Calculated properties

Task: estimate the r2SCAN ΔSCF on r2SCAN+rVV10 geometries result for a surface Mg atom (bonded to 5 O, and to F of the adsorbate; level with the adsorbate-free surface's top heavy atom; one of 3 alike) beside intact adsorbed hexafluorobutadiene on pristine MgO (100) facet (at a coverage of 0.71/nm²) (remark: its lab check passed, but had no case like this; its calibration, in a metal, may not carry over; at best metastable, as a reacted form is lower).
Answer: Mg 2p3/2 BE (vs. E$_{vac}$ of the adsorbate-free surface, one-point calibration to experiment) 54.06 eV